According to DFT (r2SCAN), CaAgCdO3 [P-1] has an average volume per atom of 13.3 Å³/atom.